DFT results

orthorhombic CaCu₂O₃ (Pmmn, No. 59) was studied in DFT-HSE06, where its optical dielectric constant equals 4.65, its optical refractive index equals 2.16, its refractive index anisotropy (Δn) equals 0.648, its below-bandgap Fresnel reflectance equals 0.134 and its electronic part of the polarisability (α_el) equals 9.57 Å³ per formula unit.
Free holes in orthorhombic SiO₂ (Cmc2₁, No. 36) was studied in HSE06+SOC (remark: The holes are so heavy that they may hop rather than move in bands, which the calculation assumes), where its 300 K Seebeck coefficient when doped to 1e+18 carriers per cubic centimeter equals 703 μV/K, its 300 K Seebeck coefficient when doped to 1e+19 carriers per cubic centimeter equals 504 μV/K, its 300 K Seebeck coefficient when doped to 1e+20 carriers per cubic centimeter equals 308 μV/K and its 300 K Seebeck coefficient when doped to 1e+21 carriers per cubic centimeter equals 124 μV/K.
orthorhombic Ho(TeO₃)Cl (Pnma, No. 62) (for T = 300 K) was studied in DFT-r2SCAN, where its κ_lat equals 1.8 W/(m K), its phonon thermal conductivity of the isotopically pure crystal equals 1.8 W/(m K), its lattice thermal conductivity including grain-boundary scattering (100 nm grains) equals 1.5 W/(m K), its lattice thermal diffusivity equals 1.0 mm²/s, its volumetric heat capacity at constant volume equals 1.76 MJ/(m³ K) and its heat-capacity-weighted mean anharmonic linewidth relative to frequency (%) equals 3.1.
Electron carriers in orthorhombic Ga₂AlN₃ (Imm2, No. 44) was studied in HSE06+SOC, where its 900 K Seebeck coefficient when doped to 1e+18 carriers per cubic centimeter equals -455 μV/K, its 900 K Seebeck coefficient when doped to 1e+19 carriers per cubic centimeter equals -261 μV/K and its 900 K Seebeck coefficient when doped to 1e+20 carriers per cubic centimeter equals -101 μV/K.